When an O atom (neighbours Ga at 1.86 Å (which has 4 O), Ga at 1.90 Å (4 O), In at 2.09 Å (5 O); 2.36 Å from the defect) at an O vacancy holding one H (charge +1; as H on metal; the missing O was bonded to 1 In and 2 Ga; nearest metals Ga at 1.7 Å, In at 2.1 Å, Ga at 2.3 Å, Ga at 3.2 Å and Ga at 3.4 Å) in amorphous ternary oxide containing indium and gallium in a mole ratio of 1 to 5 is calculated with r²SCAN (remark: not checked against measurements; a learned potential made the glass; without the cell's charged background, about 0.2 eV higher per unit of positive charge; with the core hole its sign may differ), the O 1s XPS binding energy shift (initial-state approximation) referenced to the mean of all O sites in the defect-free film is 0.70 eV and the O 1s binding energy shift without final-state effects, relative to the same atom in the absence of the defect is 0.93 eV.

We ran LDA on rock-salt MgO with 2 Ga in place of Mg and 1 vacant Mg site in a 16 f.u. cell (most stable configuration found, fully relaxed, I4/mmm symmetry, pseudocubic a ≤ b ≤ c) (remark: not checked against measurements) and found that its lattice parameter a is 4.155 Å, its lattice constant b is 4.155 Å, its c is 4.168 Å and its V_cell/Z is 17.99 Å^3.